1. Ca2RhO5 (space group Pna21): r2SCAN meta-GGA shear modulus 44 GPa, Young's modulus 114 GPa
2. BaRuF₅ (space group P2₁2₁2₁): r2SCAN+U shear modulus 19 GPa, Young's modulus 52 GPa
3. CaScIO6 (space group P-31c): r2SCAN meta-GGA shear modulus 51 GPa, Young's modulus 130 GPa
4. Zr2Mn3Al (space group R-3m): r2SCAN meta-GGA shear modulus 79 GPa, Young's modulus 182 GPa
5. Ba₅Ti₄Ge(BO₃)₁₀ (space group R-3c): r2SCAN+rVV10 shear modulus 42 GPa, Young's modulus 111 GPa
6. Ba₄Sb₂S (space group I-42d): r2SCAN+rVV10 shear modulus 16 GPa, Young's modulus 41 GPa
7. HfZrMoAu (space group P4/nmm): r2SCAN meta-GGA shear modulus 44.8 GPa, Young's modulus 123 GPa
8. FeCo₂Pd (space group P4/mmm): r2SCAN meta-GGA shear modulus 91 GPa, Young's modulus 235 GPa
9. MgHgZn₂Te₄ (space group I-4): r2SCAN+rVV10 shear modulus 18 GPa, Young's modulus 48 GPa
10. cubic perovskite strontium cobaltite (space group Pm-3m): r2SCAN meta-GGA shear modulus 76 GPa, Young's modulus 196 GPa
11. Cu₃ZnFe₈O₁₆ (space group P1): r2SCAN+U shear modulus 61 GPa, Young's modulus 165 GPa
12. K₃Mg₃Mn₂Zn₇P₉ (space group Cm): r2SCAN meta-GGA shear modulus 35 GPa, Young's modulus 86 GPa